{"formula": "HgInAu6Mg4", "sg": "P2/m", "xc": "r2SCAN+SOC", "density of states within about 0.4 eV of the Fermi level [states/eV per atom]": 0.248}
{"formula": "CrZrB", "sg": "P4/nmm", "case": "B(i)^0, 24-site supercell", "xc": "GGA-PBEsol", "density of states within about 0.4 eV of the Fermi level [states/eV per atom]": 0.519}